We ran r2SCAN (our DFT code, on a learned potential's structure) on Cu Σ7(123) GB + S_Cu (roomy site) and found that its area-specific resistance is 0.8965 fΩ m².
We ran r2SCAN (our DFT code, on a learned potential's structure) on a Σ3(111) molybdenum grain boundary with oxygen segregated to interstitial site 3 and found that its area-specific resistance is 1.297 fΩ m².
When a (10-13) grain boundary in Ru with a vacancy at the expanded site is calculated with LDA (CP2K, on a learned potential's structure), the area-specific resistance is 0.6771 fΩ m².
We ran LDA (CP2K, on a learned potential's structure) on a Σ3(111) grain boundary in Mo and found that its area-specific resistance is 0.7709 fΩ m².
We ran LDA (SIESTA, unrelaxed, minimal basis) on a (10-11) grain boundary in Ru with C at interstitial site 1, in a 2-fold supercell and found that its area-specific resistance is 0.3663 fΩ m².
When a Σ3(111) tungsten grain boundary with carbon segregated to interstitial site 1 is calculated with r2SCAN (CP2K, on a learned potential's structure, mesh ang: 28, transmission mesh ang: 130), the area-specific resistance is 1.889 fΩ m².
When a Ru (10-12) grain boundary with C at interstitial site 2 and substitutional S at the tight site is calculated with LDA (CP2K, on a learned potential's structure), the area-specific resistance is 0.6541 fΩ m².
When the S-doped Mo Σ11(332) GB (tight substitutional site, 2× cell) is calculated with LDA (SIESTA, on a learned potential's structure, single-ζ), the area-specific resistance is 0.8797 fΩ m².
We ran r2SCAN (our DFT code, on a learned potential's structure) on a Σ3(111) rhodium grain boundary with silicon segregated to interstitial site 1 and found that its area-specific resistance is 1.214 fΩ m².
When a Σ11(113) grain boundary in Cu with C in hole 1, in a 3-fold cell is calculated with LDA (SIESTA, unrelaxed, basis: double-ζ polarised, transmission mesh ang: 130), the area-specific resistance is 0.4321 fΩ m².
We ran LDA (SIESTA, on a learned potential's structure, single-ζ) on a (10-12) GB in Ru (configuration 2) with interstitial S at site 2 and found that its area-specific resistance is 0.5514 fΩ m².
When a Σ5(310) grain boundary in Mo with C in hole 1, in a 2-fold cell is calculated with r2SCAN (CP2K, on a learned potential's structure), the area-specific resistance is 0.9807 fΩ m².
When a Σ7(123) grain boundary in Mo with S in hole 1 and C in hole 3 and S for its tight atom is calculated with LDA (CP2K, unrelaxed, minimal basis), the area-specific resistance is 0.7631 fΩ m².
When a Σ11(113) coincidence-site-lattice boundary in iridium hosting nitrogen in interstitial cavity 1 (cell size ×2) is calculated with LDA (CP2K, unrelaxed, minimal basis), the area-specific resistance is 0.2456 fΩ m².
When a Σ5(310) boundary in tungsten modeled in a 2-fold cell with an interstitial boron impurity at site 1 is calculated with LDA (SIESTA, on a learned potential's structure, single-ζ), the area-specific resistance is 1.293 fΩ m².
When the O-decorated Σ17(530) boundary in Cu (interstitial position 1) is calculated with r2SCAN (CP2K, on a learned potential's structure), the area-specific resistance is 0.473 fΩ m².